Q: What does r²SCAN give for InBi (P-6m2) (+2% uniaxial strain along [0001])?
A: The mean Fermi velocity is 9.871 10⁵ m/s.

Q: What does optPBE-vdW give for copper(I) selenide (Cu2Se) (P-3m1) (remark: doubtful)?
A: The mean Fermi velocity is 4.580 10⁵ m/s.